Computed values

C₂H₁₈N₁₈ in P1̄ | r²SCAN+rVV10 | m*h (14° off [101]) 9.5 m0 | m*h (18° off [11̄1̄]) 15 m0 | m*h (29° off [110]) 16 m0
C16H6O8Zn2 in C2/c | r²SCAN+rVV10 | hole effective mass mh* at 7° from [001] 9.0 m0 | hole effective mass along the b axis 9.3 m0 | hole eff. mass (7° from bc-plane normal) 18 m0
ScPbTlCl₆ in P3̄1c | r²SCAN+rVV10 | hole effective mass mh* in the (001) plane 1.1 m0 | hole effective mass along the c axis 3.4 m0
UBa₂N₃ in Cmme | r²SCAN | hole mass along the a-axis 0.75 m0 | hole effective mass along the c axis 0.85 m0